DFT results

When rhombohedral Cu₆Al (10-11) [R-3m, no. 166] (thickness t = 11.2 Å) is calculated with WC (remark: doubtful: it includes the strain energy of another functional's geometry), the surface energy σ is 1.77 J m⁻². We ran DFT (r2SCAN) on the (110) surface of Ta5Pd [P4/mmm] (4.6 Å film) and found that its surface energy σ is 2.51 J m⁻². When CuPt-ordered InP₀.₅As₀.₅ (11-20) (thickness t = 4.2 Å) is calculated with PET-MAD-S 1.6 (machine-learned potential), the surface energy σ is 0.53 J m⁻². When monoclinic lutetium pyrosilicate (010) [P2₁/c, no. 14] (thickness t = 15.9 Å) is calculated with SevenNet-l3i5 (machine-learned potential), the surface energy σ is 1.03 J m⁻². We ran PET-OMat-S (machine-learned potential) on the (001) surface of Nb2V2C3 [C2/m] (5.0 Å film) and found that its surface energy σ is 2.02 J m⁻². When tetragonal Hf₂NiSi₂ (100) [P4/mbm, no. 127] (thickness t = 6.1 Å) is calculated with DFT (PBEsol), the surface energy σ is 2.24 J m⁻². When tetragonal FeAlO₄ (110) [I4₁md, no. 109] (thickness t = 8.7 Å) is calculated with DFT (r2SCAN) (remark: not the ground state; doubtful: it includes the strain energy of another functional's geometry), the surface energy σ is 1.07 J m⁻². When orthorhombic nickel disulfide (100) [Pnnm, no. 58] (thickness t = 18.1 Å) is calculated with DFT (PBEsol), the surface energy σ is 0.68 J m⁻².